Simulation summary

hybrid DFT (HSE06) gives an O vacancy near the interface of HfO2/SiO2 on Si(001) (model 2) (0.3 Å into the amorphous HfO2 from interface 3, the second SiO2/HfO2 interface, bonded to 3 hafnium atoms) (remark: one site in one model; this method missed its lab check) an isotropic part of the 177Hf hyperfine tensor at the atom with the largest spin, charge state +1 of 220.8 MHz. hybrid DFT (HSE06) gives V_O plus 2 N replacing 2 neighboring O, near the a-HfO2/a-SiO2 heterointerface (at a depth of 1.2 Å in amorphous HfO2 from interface 1) (remark: one site in one model; this method missed its lab check) an isotropic part of the 177Hf hyperfine tensor at the atom with the largest spin, charge state -1 of 219.0 MHz.